First-principles data

## corundum-type Mg4Nb2O9
r²SCAN results
Frohlich mass (hole): 2.7 m_e
Frohlich mass (electron): 1.6 m_e